DFT results

We ran RPBE on PBEsol geometries on He on an interstitial site at the 90° (edge) 1/2⟨111⟩ dislocation in cubic W (Im3̄m) (slip vector 1/2⟨111⟩ on (110), line sense along ⟨112⟩, one defect per 7.7 Å of dislocation length) (remark: the same calculation in r2SCAN missed its lab check) and found that its defect–dislocation binding energy, positive for attraction is 3.14 eV.

We ran rev-vdW-DF2 on the reaction MoF5* + Si* → MoF4* + SiF* on Si-terminated hexagonal MoSi2(10-11) (remark: this method missed its lab check; the surface itself rearranges; further bonds break past the saddle) and found that its reaction barrier referenced to the separately adsorbed reactants is 0.93 eV.

When N replacing O (NO) in bixbyite In₂O₃ (Ia3̄) (defect charge 0, electron spin 1/2, point symmetry ~C1) is calculated with HSE06, the total net spin on indium atoms is 0.00 electrons, the total net spin on nitrogen atoms is 0.83 electrons and the total net spin on oxygen atoms is 0.17 electrons.

We ran ωB97M-V//PBE0-D3(BJ) on the gas-phase reaction Li(OMe) → LiH + HCHO (remark: not checked against measurements) and found that its 298 K reaction enthalpy is 224.8 kJ mol⁻¹, its reaction Gibbs free energy at 298 K and 1 bar is 184 kJ mol⁻¹, its reaction Gibbs free energy at 500 K and 1 bar is 156 kJ mol⁻¹ and its reaction Gibbs free energy at 700 K and 1 bar is 127 kJ mol⁻¹.

We ran r²SCAN + T-matrix and Boltzmann transport on Te replacing Sb (TeSb) in zinc-blende GaSb (charge state +1, free-carrier scattering neglected) (remark: this method missed its lab check on dopants that give free carriers; the defect's scattering is probably a little low) and found that its critical defect concentration for a 10% drop in κ_L at 300 K is 9e+19 cm⁻³.

When the reaction Mo(NH3)I* → Mo(NH2)I* + H* on Mo/N-terminated β-Mo2N(001) is calculated with rev-vdW-DF2 (remark: this method puts whole depositions too far uphill; the program warned about an electronic state), the reaction energy at infinite separation of the adsorbed species is -0.93 eV.

When the reaction Ni(tmeda)Cl2* → Ni(CH3N(CH2)CH2CH2N(CH3)CH3)Cl2* + H* on Al/Ni-terminated NiAl(110) precovered with 12.2 Al per nm² (1.64 nm² cell, tmeda: tetramethylethylenediamine) is calculated with optB88-vdW//rev-vdW-DF2 (remark: the same calculation in rev-vdW-DF2 missed its lab check on clean surfaces' barriers; only an estimate, as no saddle converged; it binds differently on the clean surface), the ΔΔE_TS (covered − clean, each vs. gas phase) is -1.06 eV.

We ran r²SCAN on an O atom (bonded to 3 Ga; 2.21 Å from the defect) at an O vacancy holding one H (charge -1; as H on metal; the missing O was bonded to 1 In, 1 Ga and 2 Zn; nearest metals Ga at 1.2 Å, Ga at 1.7 Å, Ga at 2.8 Å, Zn at 3.0 Å and In at 3.3 Å) in InGaZnO₄ (amorphous, quench rate = 3 K/ps) (remark: such values missed their lab check; a learned potential made the glass; it may ionize in a larger cell; metals trap two of the electrons, and in HSE06 such forms are almost never as stable as charge +1) and found that its ¹⁷O quadrupole coupling constant (C_Q) is 5.78 MHz and its η (EFG) is 0.26.

When a free-standing (100) film of 6 cation layers cut from monoclinic (P21/c) Hf0.5Zr0.5O2 (Hf and Zr in alternate planes, with 1 HCl taken up on each face per 27 Å² cell) is calculated with HSE06 on r²SCAN+rVV10 geometries (remark: not checked against measurements; sensitive to the arrangement of H), the absolute difference in E_vac between the top and bottom surfaces is 0.05 eV and the ionization energy shift with respect to the bare film (referenced to the bulk band edge, average of both faces) is 0.91 eV.

We ran HSE06 ΔSCF on r²SCAN geometries on Al on Si's site next to N on Si's site in diamond cubic Si (Fd-3m) (charge 0, atom: Al with 1 N at 2.12 Å and 3 Si at 2.47 Å, part of the defect) (remark: such values missed their lab check, which had only other elements; one k-point can split like atoms by about 0.3 eV) and found that its Al 2p binding energy minus that of aluminum substituting for silicon in charge state -1 is 1.62 eV.

We ran harmonic transition-state theory on r²SCAN+rVV10//rev-vdW-DF2 on the elementary step *Al(CH₃)₂ + *MoOCl₄ → *Al(CH₃)₂Cl + *MoOCl₃ on the Mo(110) surface (remark: the same calculation in rev-vdW-DF2 missed its lab check on barriers; the path may rise further; only an estimate, as no saddle converged; further bonds break past the saddle) and found that its log10 of the forward rate constant in s⁻¹ at 200 °C, per site at unit coverages is 6.8, its log10 of the forward rate constant in s⁻¹ at 300 °C, per site at unit coverages is 7.8, its log10 of the forward rate constant in s⁻¹ at 400 °C, per site at unit coverages is 8.4 and its log10 k_b (s⁻¹ per site, unit coverages) at 300 °C is 2.7.

We ran r²SCAN+rVV10 on the reaction Si-O + H2O → Si-OH + H-O of one molecule with one Si-O bond in amorphous SiOCN network in which 11% of the atoms are hydrogen (simulation cell Si₄₀O₄₀N₁₈C₁₀H₁₄) (representative scissile bond of 1.62 Å, attacked Si center bearing 3 O and 1 N, departing O 2-fold coordinated by Si with a bond angle of 120°) (remark: the glass is a bond-switching model) and found that its change in zero-point energy on forming the prereaction complex from the gas-phase molecule and the empty glass is 0.09 eV.

We ran rev-vdW-DF2 on SiF₄/C54-TiSi₂(111) (Si-terminated) and found that its fluorine–silicon bond length in the adsorbate is 1.57 Å.

When a ferroelectric Pca2_1 ZrO₂(111) film sandwiched between Mo-terminated MoN(0001) electrodes under short-circuit conditions (single-domain film of 6 cation layers, sharp interfaces, MoN (NiAs structure) strained to the film lattice, P relative to cubic fluorite) is calculated with PBEsol with a finer k-mesh on r²SCAN+rVV10 geometries (remark: the same calculation in HSE06 missed its lab check; the film became distorted at an interface), the electron injection barrier at the electrode from which the polarization points away is 1.08 eV, the n-type SBH (polarization into the interface) is 0.88 eV, the hole barrier Φ_h at the interface with negative bound polarization charge is 2.75 eV and the hole Schottky barrier height with polarization pointing toward the interface is 2.95 eV.

When the reaction O-H* + Si(nPr)(OMe)3 → O-Si(nPr)(OMe)2* + MeOH (Si(nPr)(OMe)3 = trimethoxy(propyl)silane) on amorphous MoO3 with 4.1 OH per nm² (a model of molybdenum's native oxide) (1.46 nm² cell) is calculated with r²SCAN+rVV10 (remark: this method missed its lab check on barriers; a lower path may exist; one patch of a glass that a learned potential made), the E_a from the adsorbed state is 0.91 eV and the TS energy relative to separated reactants is -0.19 eV.

We ran ωB97M-V/SMD//B3LYP-D4 on the first intermediate in the aqueous cleavage of the Si-O bond of Si(OSi(OH)3)2F-OSi(OH)3 (a cluster model of SiO2) by water (helped by H3PO4) (3 further explicit waters, etchant at 1 mol/L, associative path; at this point: adduct) and found that its Wiberg bond order between the central Si and the leaving O is 0.69, its central Si atomic charge (IAO) is 1.96 e and its partial charge on the leaving oxygen from intrinsic atomic orbital analysis is -1.02 e.